Simulation summary

compound & functional & interband part of Im ε(ω) at a photon energy of 0.5 eV & interband part of Im ε(ω) at a photon energy of 0.75 eV & interband part of Im ε(ω) at a photon energy of 1 eV & interband part of Im ε(ω) at a photon energy of 1.25 eV & interband part of Im ε(ω) at a photon energy of 1.5 eV & interband part of Im ε(ω) at a photon energy of 2 eV \\
\hline
orthorhombic Er₅Si₄ & r2SCAN meta-GGA & 49 & 23 & 12 & 12 & 16 & 19 \\